| Crystal | System | Method | min. Hirshfeld spin pop., single carbonyl ligand | Maximum Hirshfeld spin population on a single CO ligand |
|---|---|---|---|---|
| gaseous Cr(C2Me2)(CO)4⁺ | doublet, cation of: (2-butyne)tetracarbonylchromium | ωB97X-D3(BJ) | 0.01 | 0.08 |